{"compound": "Zr3ScFeCo3", "space_group": "C2/c", "method": "PBEsol+DMFT", "largest long-lived d-shell local moment in the paramagnetic state [μ_B]": 0.584, "max. d-shell μ_inst [μ_B]": 1.752, "quasiparticle mass renormalization": 1.813}
{"compound": "CrHfCN", "space_group": "P3m1", "system": "neutral vacancy on the Hf sublattice (next to 3 C and 3 N), cell size N_atoms = 48", "method": "PBEsol+DMFT", "largest long-lived d-shell local moment in the paramagnetic state [μ_B]": 2.584, "max. d-shell μ_inst [μ_B]": 2.952}
{"compound": "VNi7", "space_group": "Fm-3m", "method": "PBEsol+DMFT", "largest long-lived d-shell local moment in the paramagnetic state [μ_B]": 0.343, "max. d-shell μ_inst [μ_B]": 1.938}
{"compound": "RhCo2", "space_group": "P4/nmm", "system": "(100) surface plane, film thickness 5.2 Å", "method": "PBEsol+DMFT", "largest long-lived d-shell local moment in the paramagnetic state [μ_B]": 1.456, "max. d-shell μ_inst [μ_B]": 1.833, "quasiparticle mass renormalization": 3.129}
{"compound": "Mn2Pd4SnSb", "space_group": "R-3m", "system": "Cd substitutional on Sb, site fraction 1/4", "method": "PBEsol+DMFT", "largest long-lived d-shell local moment in the paramagnetic state [μ_B]": 4.015, "max. d-shell μ_inst [μ_B]": 4.088}
{"compound": "V2CS2", "space_group": "P-3m1", "method": "PBEsol+DMFT", "largest long-lived d-shell local moment in the paramagnetic state [μ_B]": 0.084, "max. d-shell μ_inst [μ_B]": 1.745}
{"compound": "K2TiFeO6", "space_group": "P4mm", "method": "PBEsol+DMFT", "largest long-lived d-shell local moment in the paramagnetic state [μ_B]": 2.643, "max. d-shell μ_inst [μ_B]": 2.966}
{"compound": "Ti3Si", "space_group": "Pm-3n", "method": "PBEsol+DMFT", "largest long-lived d-shell local moment in the paramagnetic state [μ_B]": 0.256, "max. d-shell μ_inst [μ_B]": 1.665, "quasiparticle mass renormalization": 1.248}
{"compound": "Ag3VS3Se", "space_group": "R3m", "system": "Mg substitutional on Ag, site fraction 1/12", "method": "PBEsol+DMFT", "largest long-lived d-shell local moment in the paramagnetic state [μ_B]": 1.161, "max. d-shell μ_inst [μ_B]": 1.952}
{"compound": "IrRh", "space_group": "Pmmn", "system": "(110) surface plane, film thickness 4.4 Å", "method": "PBEsol+DMFT", "largest long-lived d-shell local moment in the paramagnetic state [μ_B]": 0.161, "max. d-shell μ_inst [μ_B]": 1.310, "quasiparticle mass renormalization": 1.152}
{"compound": "B2 zirconium cobalt", "method": "PBEsol+DMFT", "remark": "not the ground state", "largest long-lived d-shell local moment in the paramagnetic state [μ_B]": 0.583, "max. d-shell μ_inst [μ_B]": 1.528, "quasiparticle mass renormalization": 1.860}
{"compound": "elpasolite-type K2LiFeF6", "method": "PBEsol+DMFT", "largest long-lived d-shell local moment in the paramagnetic state [μ_B]": 4.802, "max. d-shell μ_inst [μ_B]": 4.820}
{"compound": "NiSnSb", "space_group": "R-3m", "method": "PBEsol+DMFT", "largest long-lived d-shell local moment in the paramagnetic state [μ_B]": 0.052, "max. d-shell μ_inst [μ_B]": 0.958}
{"compound": "copper stannate (CuSnO3)", "space_group": "R-3", "method": "PBEsol+DMFT", "largest long-lived d-shell local moment in the paramagnetic state [μ_B]": 0.932, "max. d-shell μ_inst [μ_B]": 0.970}
{"compound": "LaPdGa5", "space_group": "P4/mmm", "system": "neutral vacancy on the Pd sublattice, cell size N_atoms = 28", "method": "PBEsol+DMFT", "largest long-lived d-shell local moment in the paramagnetic state [μ_B]": 0.014, "max. d-shell μ_inst [μ_B]": 0.788}
{"compound": "Zr6MnIn2", "space_group": "P-62m", "method": "PBEsol+DMFT", "largest long-lived d-shell local moment in the paramagnetic state [μ_B]": 0.221, "max. d-shell μ_inst [μ_B]": 1.991, "quasiparticle mass renormalization": 1.031}
{"compound": "BaSiO3", "space_group": "R-3m", "system": "Ni substituting for Si (site 1 of 2), 16.7% Ni", "method": "PBEsol+DMFT", "largest long-lived d-shell local moment in the paramagnetic state [μ_B]": 0.000, "max. d-shell μ_inst [μ_B]": 1.165}
{"compound": "VPt8", "system": "(110) film, approximately 12 Å thick, with Au on the outermost Pt sites", "method": "PBEsol+DMFT", "largest long-lived d-shell local moment in the paramagnetic state [μ_B]": 0.610, "max. d-shell μ_inst [μ_B]": 1.954, "quasiparticle mass renormalization": 1.172}
{"compound": "Zr2NbCN2", "space_group": "I4/mmm", "system": "neutral vacancy on the Nb sublattice, cell size N_atoms = 30", "method": "PBEsol+DMFT", "largest long-lived d-shell local moment in the paramagnetic state [μ_B]": 0.064, "max. d-shell μ_inst [μ_B]": 1.631}
{"compound": "Cr2AgS4", "space_group": "I41/amd", "system": "Hg substitutional on Ag, site fraction 1/4", "method": "PBEsol+DMFT", "largest long-lived d-shell local moment in the paramagnetic state [μ_B]": 2.971, "max. d-shell μ_inst [μ_B]": 3.228}
{"compound": "TiBi2FeO6", "space_group": "R3", "method": "PBEsol+DMFT", "largest long-lived d-shell local moment in the paramagnetic state [μ_B]": 3.835, "max. d-shell μ_inst [μ_B]": 3.859}
{"compound": "VFeSb", "space_group": "P63/mmc", "system": "(11-20) surface plane, film thickness 8.7 Å", "method": "PBEsol+DMFT", "largest long-lived d-shell local moment in the paramagnetic state [μ_B]": 1.383, "max. d-shell μ_inst [μ_B]": 2.142, "quasiparticle mass renormalization": 2.171}
{"compound": "MgCd7O8", "space_group": "P3m1", "system": "Cu substituting for Cd (site 1 of 3), 7.14% Cu", "method": "PBEsol+DMFT", "largest long-lived d-shell local moment in the paramagnetic state [μ_B]": 0.945, "max. d-shell μ_inst [μ_B]": 0.978}
{"compound": "MnCr2O8", "space_group": "P-3", "system": "sheet, 2L", "method": "PBEsol+DMFT", "largest long-lived d-shell local moment in the paramagnetic state [μ_B]": 2.819, "max. d-shell μ_inst [μ_B]": 3.050}